Calculated properties

rev-vdW-DF2 gives the reaction CHNC(CH3)NC* → CNC(CH3)NC* + H* on Ru(10-15) a d(C–H) at the transition state for the bond being cleaved of 1.55 Å, a ν‡ (magnitude of the imaginary frequency, fixed slab) of 611 cm^-1, a net Bader charge of the adsorbate at the transition state of -1.10 e and a ΔE$_{ZPE}$‡ for the forward reaction of -0.15 eV.